Simulation summary

According to MGGAC, AuAg9 (space group Pmmm) (remark: doubtful: the k-mesh, or the interpolation on it, may be too coarse) has a DOS within ~0.2 eV of E_F of 0.257 states/eV per atom. At the MS1 level, RuAc2NaSe6 (space group Fm-3m) (remark: not the ground state) shows a net magnetic moment μ of 0.28 μ_B/atom. At the TPSSh level, Ni2In-type barium fluoride (pressure: 16 GPa) shows an E_onset (α = 10 μm⁻¹) of 8.608 eV, a spectral reflectance at 589 nm of 6.417 %, a RI at 589 nm of 1.679, an extinction coefficient κ (λ = 589 nm) of 0.000, a RI at 193 nm of 1.813 and an extinction coefficient κ (λ = 193 nm) of 0.000. Measurements on BaF2 (Fm-3m) at ambient pressure find a refractive index of 1.475 (at 589 nm, 298 K). At the r²SCAN+rVV10 level, HfCrNaTe4 (space group Cm) (AFM, alternating (010) planes) shows a largest atomic spin magnetic moment of 3.293 Bohr magnetons. At the HSE06 level, Pt6Zr2B (space group Fm-3m) shows an atomic volume of 15.6 Å3/atom. According to r2SCAN, NbZr3HfN5 (space group Imm2) has an atomic volume of 11.7 Å3/atom. According to r2SCAN, Ga3PdAgRhY3 (space group P-6) (uniaxially strained by -1.5% along [11-20]) has an atomic volume of 19.8 Å3/atom. According to GLLB-SC, SrAsP (space group Pna21) has a CBM effective mass of 0.88 m0. At the PET-OMat-S (machine-learned potential) level, BiCsCl6 (space group R-3m) shows an enthalpy of formation of -1.14 eV atom⁻¹. At the evGW0@r²SCAN level, sodium octafluorotantalate (space group C2/c) ((100) in-plane biaxial strain of +1%) shows a computed lowest direct band-gap energy E_dir of 10.08 eV. According to GFN1-xTB (tight binding), titanium monosulfide (space group P-6m2) (pressure: 8 GPa) has a DOS within ~0.2 eV of E_F of 1.559 states/eV per atom and an avg. Fermi velocity v_F of 0.695 10⁵ m/s. At the r2SCAN level, SnNiAu3Pt3 (space group Amm2) shows a net magnetic moment μ of 0.12 μ_B/atom.